With DFT (PBEsol), we obtain for diffusion of the pair of substitutional Co and a vacancy on Si sites in bulk C11b MoSi2 (remark: not checked against measurements) a migration barrier of 0.56 eV. With DFT (PBEsol), we obtain for S migration by the vacancy mechanism in rutile SnO2 (space group P42/mnm) (path: the lowest for long-range travel along one line, on O's site, paired with a vacancy of O, charge +2) (remark: not checked against measurements) a migration barrier of 2.02 eV. With DFT (PBEsol), we obtain for migration of B interstitials along the (110) twin boundary in NiSi with the MnP structure (remark: not checked against measurements; the defect's lowest form includes an antisite, and might come apart; some host atoms leave their sites in the lowest form) a migration barrier (along [001]) of 0.65 eV, a migration barrier (along [1-10]) of 0.65 eV, a migration barrier in the easiest direction minus the bulk's of -0.35 eV and a migration barrier in the easiest direction minus the bulk's, plus the segregation energy of -0.72 eV. Calculations on vacancy-mediated migration of Zr in NbSi2 (space group P6_222) (occupying the Nb lattice site, associated with a missing Nb atom) with optB86b-vdW on r²SCAN geometries (remark: not checked against measurements; an upper bound; activation energies built on it missed their lab check) yield a migration barrier (along [001]) of 4.72 eV, a upper bound on the migration barrier (in all three dimensions) of 4.96 eV and a top of the highest hop in which the guest moves (above the lowest guest-vacancy pair) of 3.83 eV. With DFT (r2SCAN), we obtain for In migration by the interstitial mechanism in HfC (space group Fm-3m) (remark: not checked against measurements) a migration barrier (in all three dimensions) of 2.91 eV, a solution energy at the highest saddle (against bulk In) of 12.97 eV, an energy of the true interstitial above the lowest form, where it takes a host atom's site of 1.28 eV and a migration barrier as a true interstitial, never resting on a host atom's site of 1.62 eV. Calculations on diffusion of the pair of substitutional Ru and a vacancy on Si sites along the (112)[1-10] symmetric tilt grain boundary in C11b WSi2 with DFT (r2SCAN) (remark: not checked against measurements) yield a migration barrier (along [1-10]) of 2.32 eV, a migration barrier (along [11-1]) of 2.43 eV, a migration barrier in the easiest direction minus the bulk's of 1.30 eV and a migration barrier in the easiest direction minus the bulk's, plus the segregation energy of -1.32 eV. With RPBE on r²SCAN geometries, we obtain for vacancy-mediated migration of Au in AlCTi2 (space group P6_3/mmc) (occupying the Al lattice site, associated with a missing Al atom) (remark: not checked against measurements; activation energies built on it missed their lab check) a migration barrier (within the (001) plane) of 0.88 eV and a top of the highest hop in which the guest moves (above the lowest guest-vacancy pair) of 0.28 eV. With DFT (PBEsol), we obtain for diffusion of the pair of substitutional Si and a vacancy on Al sites along the Σ5 (310)[001] symmetric tilt grain boundary in L12 Al3Sc (remark: not checked against measurements) a migration barrier (along [001]) of 1.53 eV, a migration barrier (along [1-30]) of 2.06 eV, a migration barrier in the easiest direction minus the bulk's of 0.47 eV and a migration barrier in the easiest direction minus the bulk's, plus the segregation energy of -1.05 eV. Calculations on Cu migration by the vacancy mechanism in AuAl2 (space group Fm-3m) (on Al's site, paired with a vacancy of Al) with PBEsol on r²SCAN geometries (remark: not checked against measurements; an upper bound; activation energies built on it missed their lab check) yield a migration barrier (in all three dimensions) of 0.96 eV and a top of the highest hop in which the guest moves (above the lowest guest-vacancy pair) of 0.63 eV. With DFT (r2SCAN), we obtain for diffusion of the pair of substitutional F and a vacancy on N sites along the Σ3 (111)[1-10] symmetric tilt grain boundary in rock-salt TiN (remark: not checked against measurements) a migration barrier (along [1-10]) of 2.87 eV, a migration barrier (along [11-2]) of 2.87 eV, a migration barrier in the easiest direction minus the bulk's of -0.06 eV and a migration barrier in the easiest direction minus the bulk's, plus the segregation energy of -0.44 eV. With PBEsol on r²SCAN geometries, we obtain for Os migration by the vacancy mechanism in ScAl (space group Pm-3m) (on Al's site, paired with a vacancy of Al) (remark: not checked against measurements; activation energies built on it missed their lab check) a migration barrier (in all three dimensions) of 2.88 eV and a top of the highest hop in which the guest moves (above the lowest guest-vacancy pair) of 2.88 eV. Calculations on vacancy-mediated migration of Y in NTa (space group P-6m2) (occupying the Ta lattice site, associated with a missing Ta atom) with RPBE on r²SCAN geometries (remark: not checked against measurements; activation energies built on it missed their lab check) yield a migration barrier (within the (001) plane) of 3.69 eV, a upper bound on the migration barrier (in all three dimensions) of 3.91 eV and a top of the highest hop in which the guest moves (above the lowest guest-vacancy pair) of 1.71 eV. Calculations on diffusion of the interstitial H along the Σ5 (210)[001] symmetric tilt grain boundary in diamond-cubic Si (charge state q = 0) with DD-PBE0 (remark: not checked against measurements; a filled level lies in the conduction band, so the defect's own charge may not be the cell's; its electronic state is unsure) yield a migration barrier (along [1-20]) of 0.63 eV, a migration barrier in the easiest direction minus the bulk's of -0.04 eV and a migration barrier in the easiest direction minus the bulk's, plus the segregation energy of -0.41 eV. With RPBE, we obtain for diffusion of the pair of substitutional Mo and a vacancy on Al sites along the Σ5 (310)[001] symmetric tilt grain boundary in CsCl-type IrAl (remark: not checked against measurements) a migration barrier (along [1-30]) of 4.59 eV. With optB86b-vdW on r²SCAN geometries, we obtain for vacancy-mediated migration of K in CNb (space group Fm-3m) (occupying the Nb lattice site, associated with a missing Nb atom) (remark: not checked against measurements; an upper bound; activation energies built on it missed their lab check) a migration barrier (in all three dimensions) of 4.19 eV and a top of the highest hop in which the guest moves (above the lowest guest-vacancy pair) of 3.20 eV. Calculations on Be diffusing interstitially in MoP (space group P-6m2) with optB86b-vdW on r²SCAN geometries (remark: not checked against measurements) yield a migration barrier (along [001]) of 1.89 eV, a upper bound on the migration barrier (in all three dimensions) of 3.40 eV and a solution energy at the highest saddle (against bulk Be) of 3.16 eV. Calculations on vacancy-mediated migration of In in NV (space group P-6m2) (begun from In on an N site and an N vacancy, lowest pair configuration with In relocated to an V site) with PBEsol on r²SCAN geometries (remark: not checked against measurements; a structure wasn't relaxed in its final electronic state; an upper bound; activation energies built on it missed their lab check) yield a migration barrier (within the (001) plane) of 3.66 eV, a upper bound on the migration barrier (in all three dimensions) of 4.19 eV and a top of the highest hop in which the guest moves (above the lowest guest-vacancy pair) of 2.05 eV. Calculations on vacancy-mediated migration of In in AlCTa2 (space group P6_3/mmc) (occupying the Al lattice site, associated with a missing Al atom) with DFT (r2SCAN) (remark: not checked against measurements; activation energies built on it missed their lab check) yield a migration barrier (within the (001) plane) of 0.67 eV and a top of the highest hop in which the guest moves (above the lowest guest-vacancy pair) of 0.55 eV. With PBEsol on r²SCAN geometries, we obtain for vacancy-mediated migration of Co in Al3Ru2 (space group I4/mmm) (occupying the Ru lattice site, associated with a missing Ru atom) (remark: not checked against measurements; an upper bound; activation energies built on it missed their lab check) a migration barrier (within the (001) plane) of 3.20 eV, a upper bound on the migration barrier (in all three dimensions) of 5.96 eV and a top of the highest hop in which the guest moves (above the lowest guest-vacancy pair) of 2.89 eV. Calculations on Zn diffusing interstitially in B2Zr (space group P6/mmm) with optB86b-vdW on r²SCAN geometries (remark: not checked against measurements) yield a migration barrier (along [001]) of 3.36 eV, a upper bound on the migration barrier (in all three dimensions) of 3.42 eV, an energy of the true interstitial above the lowest form, where it takes a host atom's site of 3.19 eV and a migration barrier as a true interstitial, never resting on a host atom's site of 0.23 eV. Calculations on vacancy-mediated migration of La in Os (space group P6_3/mmc) (occupying the Os lattice site, associated with a missing Os atom) with DFT (r2SCAN) (remark: not checked against measurements) yield a migration barrier (within the (001) plane) of 4.19 eV and a upper bound on the migration barrier (in all three dimensions) of 4.29 eV. With DFT (r2SCAN), we obtain for Zn diffusing interstitially in cubic AlAs (path: the lowest for long-range travel, charge 0) (remark: not checked against measurements) a migration barrier of 1.03 eV. Calculations on Al migration by the vacancy mechanism in RuSi (space group Pm-3m) (on Ru's site, paired with a vacancy of Ru) with optB86b-vdW on r²SCAN geometries (remark: not checked against measurements; an upper bound; activation energies built on it missed their lab check) yield a migration barrier (in all three dimensions) of 3.60 eV and a top of the highest hop in which the guest moves (above the lowest guest-vacancy pair) of 1.19 eV. With DFT (PBEsol), we obtain for diffusion of the interstitial H along the Σ3 (111)[1-10] symmetric tilt grain boundary in fluorite NiSi2 (remark: not checked against measurements) a migration barrier (along [1-10]) of 0.83 eV, a migration barrier (along [11-2]) of 0.83 eV, a migration barrier in the easiest direction minus the bulk's of 0.42 eV and a migration barrier in the easiest direction minus the bulk's, plus the segregation energy of -0.94 eV. Calculations on Ge-vacancy-assisted migration of Ge-site Zr in argutite (GeO2) (path: the lowest for long-range travel along one line, charge -4) with DFT (PBEsol) (remark: not checked against measurements) yield a migration barrier of 3.01 eV. Calculations on Na migration by the vacancy mechanism in PtAl2 (space group Fm-3m) (on Al's site, paired with a vacancy of Al) with DFT (r2SCAN) (remark: not checked against measurements; activation energies built on it missed their lab check) yield a migration barrier (in all three dimensions) of 1.00 eV and a top of the highest hop in which the guest moves (above the lowest guest-vacancy pair) of 1.00 eV. Calculations on Si migration by the vacancy mechanism in MoC (space group P-6m2) (on Mo's site, paired with a vacancy of Mo) with PBEsol on r²SCAN geometries (remark: not checked against measurements; activation energies built on it missed their lab check) yield a migration barrier (within the (001) plane) of 2.89 eV, a upper bound on the migration barrier (in all three dimensions) of 3.38 eV and a top of the highest hop in which the guest moves (above the lowest guest-vacancy pair) of 0.43 eV. With RPBE on r²SCAN geometries, we obtain for vacancy-mediated migration of Cr in B2Nb (space group P6/mmm) (occupying the Nb lattice site, associated with a missing Nb atom) (remark: not checked against measurements; activation energies built on it missed their lab check) a migration barrier (within the (001) plane) of 5.12 eV, a upper bound on the migration barrier (in all three dimensions) of 7.85 eV and a top of the highest hop in which the guest moves (above the lowest guest-vacancy pair) of 2.80 eV. With PBEsol on r²SCAN geometries, we obtain for vacancy-mediated migration of Ge in CNTi2 (space group I4_1/amd) (atomically ordered alloy, impurity substituting for titanium and paired with a vacant titanium site) (remark: not checked against measurements; activation energies built on it missed their lab check) a migration barrier (in all three dimensions) of 4.10 eV and a top of the highest hop in which the guest moves (above the lowest guest-vacancy pair) of 1.80 eV. Calculations on vacancy-mediated migration of Ca in Al3Ni2 (space group P-3m1) (occupying the Al lattice site, associated with a missing Al atom) with DFT (r2SCAN) (remark: not checked against measurements; activation energies built on it missed their lab check) yield a migration barrier (within the (001) plane) of 2.94 eV, a upper bound on the migration barrier (in all three dimensions) of 3.29 eV and a top of the highest hop in which the guest moves (above the lowest guest-vacancy pair) of 2.94 eV. With DFT (r2SCAN), we obtain for Au diffusing interstitially in MoN (space group Pnma) (axes b < c < a) (remark: not checked against measurements; the perfect host can distort, which makes this less sure) a migration barrier (along [010]) of 3.22 eV, a upper bound on the migration barrier (within the (100) plane) of 3.55 eV, a upper bound on the migration barrier (in all three dimensions) of 3.86 eV, a solution energy at the highest saddle (against bulk Au) of 12.77 eV, an energy of the true interstitial above the lowest form, where it takes a host atom's site of 2.13 eV and a migration barrier as a true interstitial, never resting on a host atom's site of 1.63 eV. Calculations on Sb diffusing interstitially in NTa2 (space group P-31m) with DFT (r2SCAN) (remark: not checked against measurements) yield a migration barrier (within the (001) plane) of 1.39 eV, a migration barrier (in all three dimensions) of 2.93 eV and a solution energy at the highest saddle (against bulk Sb) of 10.42 eV.